First-principles data

With optB86b-vdW, we obtain for BiS (bismuth monosulfide) (P3̄m1) a crystallographic density Dx of 7.31 g cm⁻³, a signed distance to the hull of all other phases (positive above) of 28 meV atom⁻¹ and a N(EF) of 0.09 per eV per atom. In experiments on BiS (phase not stated), the density is 7.7 g/cm³.